Computed values

- hexagonal SiC [P63mc], Mo substituting for Si at the 30° Si-core basal Shockley partial, 4H polytype, Burgers vector 1/3⟨1-100⟩, line along ⟨11-20⟩, glide plane (0001), core structure: glide set, with its core atoms paired along the line, one defect per 12.3 Å of line: r2SCAN meta-GGA shortest bond length of Mo at the dislocation core in the 0 charge state 2.03 Å, Löwdin charge on Mo at the dislocation core in charge state 0 0.99 e, Hirshfeld-projected atomic moment of molybdenum at the dislocation core for defect charge 0 1.45 μB, distance r from the core center, most stable site, charge state 0 2.8 Å, excess Voronoi volume, in the undecorated dislocation core, of the lowest-energy site for defect charge 0 3.8 %